First-principles data

ferroelectric orthorhombic hafnium oxide, Ta–Zr complex (TaHf–ZrHf), charge -1, spin 1, about C1 symmetry, nucleus: Hf with 7 O at 2.05 to 2.23 Å, 3.42 Å from the atom with the most spin by DD-PBE0 on HSE06 geometries (remark: the electron may be partly the host's own) → net spin on the atom (in its Voronoi cell) 0.011 electrons